DFT results

GaIn3SSe3 in P3m1, -1.5% biaxial strain parallel to (0001)
functional: r2SCAN+rVV10
remark: without LO-TO splitting
ω_max(Γ): 293 cm-1

In4S2SeTe in P3m1
functional: MACE-MPA-0+D3(BJ) (machine-learned potential)
remark: without LO-TO splitting
ω_max(Γ): 283 cm-1